First-principles data

nitrogen incorporated in place of oxygen in the amorphous InGaZnO4 network, where the host O had bonds of 1.89 Å to Ga, 2.02 Å to Zn and 2.18 Å to In / DD-PBE0 (remark: a learned potential made the glass; not checked against measurements, and a related check on crystals missed; one site in one model) / transition level below conduction band (+1/-1) 1.52 eV / transition level above valence band (+1/-1) 1.91 eV